DFT results

compound & case & theory & remark & result \\
\hline
(2×1)-reconstructed Si0.5Ge0.5(100) with each dimer atom capped by one H & reaction Ge-H* + aniline → Ge-NHPh* + H2, surface cell area 1.22 nm² & rev-vdW-DF2//r2SCAN+rVV10 & r2SCAN+rVV10 missed its lab check on barriers; from a constrained structure, not a true saddle; one random arrangement of the alloy & activation barrier from the adsorbed state 1.93 eV; E_TS relative to the separated reactants 1.54 eV \\
Si(100) 2×1 with both atoms of every dimer bearing one H & etch step (*Si)2(*SiH)SiF + HF(g) + H2O(g) → (*Si)2SiF2 + *SiH2 + H2O(g) (HF breaking the Si-Si dimer bond, with H2O as the proton's relay), 1.18 nm² supercell & HSE06-D3(BJ)//r2SCAN+rVV10 & r2SCAN+rVV10 missed its lab check on barriers & activation energy from the adsorbed state 1.08 eV; transition state energy with respect to the separated reactants 0.34 eV; activation energy of the reverse reaction, measured from the adsorbed products 1.92 eV \\
amorphous SiO2 surface bearing 4.1 Si-CH3 groups per square nanometer & etch step (*O)2Si(CH3)2 + HF(g) + NH3(g) → (*O)2SiF(CH3) + CH4(g) + NH3(g) (HF replacing CH3, with NH3 as the proton's relay), reacting Si: initial d(Si-O) = 1.64, 1.65 Å, d(Si-C) = 1.84, 1.85 Å, 1.84 Å bond broken, 1.45 nm² supercell & RPBE//r2SCAN+rVV10 & r2SCAN+rVV10 missed its lab check on barriers; a higher saddle may lie on the way; may include the release of crowding strain; one patch of a glass that a learned potential made; one site of one small amorphous model & activation energy from the adsorbed state 1.70 eV; TS energy relative to isolated reactants 1.14 eV; activation energy of the reverse reaction starting from the adsorbed products 3.38 eV \\
amorphous Si3N4 surface with 4.3 NH2 nm⁻² and 4.3 NH nm⁻² & reaction C3H8Cl2NSi* + H* → C3H9Cl2NSi at a full inhibitor layer of trichloro(propyl)silane (bound by Si(nPr)Cl3 + H* → SiC3H7Cl2* + HCl; 2.6 per nm²), surface cell area 1.16 nm² & r2SCAN+rVV10 & this method missed its lab check on layers' densities and losses; its edge-sharing tetrahedra may be unusually reactive; one patch of a glass that a learned potential made; the slab has a lower form & activation barrier 2.75 eV \\
bare TiN(100) surface & reaction [C4H9O3P]H* + MoF6 → [C4H9O3P]MoF5* + HF at a full inhibitor layer of butylphosphonic acid (bound by BuPO3H2 → PC4H10O3* + ½ H2; 5.6 per nm²), surface cell area 1.78 nm² & rev-vdW-DF2//r2SCAN+rVV10 & not checked against measurements; from a constrained structure, not a true saddle; its electronic state is in doubt; the adsorbed precursor is ionized, so this holds only at about one per cell & activation barrier from the adsorbed state 4.53 eV \\
hydroxylated m-HfO2(-111) with 2.3 terminal and 2.3 bridging OH groups per nm² & reaction O-Hf(NMe2)3* → O-HfH(NMe2)2* + MeN=CH2 (β-hydride elimination; following O-H* + Hf(NMe2)4 → O-Hf(NMe2)3* + HNMe2; the grafted Hf is bonded to two O of the surface), 1.31 nm² supercell & ωB97M-V//r2SCAN+rVV10 & not checked against measurements; the saddle may be that of another motion & activation energy 1.89 eV; reverse reaction barrier relative to the adsorbed product state 0.32 eV; overall energy barrier including desorption (largest rise from any state to a later one) 2.39 eV \\
native copper oxide modeled as Cu2O(100) with 5.6 bridging OH nm⁻² & reaction RuCpEt(CO)2 → Ru(C5H5)(CO)2* + Et* (RuCpEt(CO)2 = dicarbonyl(cyclopentadienyl)(ethyl)ruthenium), surface cell area 1.43 nm² & r2SCAN+rVV10 & this method missed its lab check on barriers; the saddle covers only part of the step & activation barrier from the adsorbed state 1.22 eV; E_TS relative to the separated reactants 0.38 eV \\
hydroxylated α-Al2O3(0001) surface (15.3 bridging OH nm⁻²) & reaction O-H* + SiH2Cl2 → O-SiH2Cl* + HCl (first ligand exchange), 1.37 nm² supercell & HSE06-D3(BJ)//r2SCAN+rVV10 & r2SCAN+rVV10 missed its lab check on barriers & activation energy from the adsorbed state 0.34 eV; E_TS relative to separated reactants -0.39 eV; reverse barrier (from the adsorbed state) 0.29 eV; overall energy barrier including desorption (largest rise from any state to a later one) 0.67 eV \\
bare germanium (001) wafer surface, 2×1 reconstructed & reaction GeH4(g) → GeH3* + H* (dissociative adsorption) at the two atoms of one dimer (bare Ge and bare Ge), 2.56 nm² supercell & RPBE//r2SCAN+rVV10 & r2SCAN+rVV10 missed its lab check on barriers & activation energy from the adsorbed state 0.56 eV; E_TS relative to separated reactants 0.73 eV; reverse activation barrier E_a(rev) 1.67 eV; energetic span of the reaction path (largest rise from any state to a later one) 0.73 eV \\